Computed values

Crystal & Symmetry & Case & Theory & Remark & E$_{vac}$ − E$_{VBM}$ [eV] \\
\hline
CaCrO$_{4}$(110) surface & #141 & 7.8 Å film & B3LYP & doubtful & 8.66 \\
ferroelectric LiTaO$_{3}$(11$\bar{2}$0) surface & - & 7.8 Å film & vdW-DF & - & 7.07 \\
scheelite-type CaZnF$_{4}$(001) surface & - & 11.2 Å film & HSE06@PBE & - & 10.32 \\
ScAgBr4 & P2/m & sheet, 2 layers & LDA & - & 6.19 \\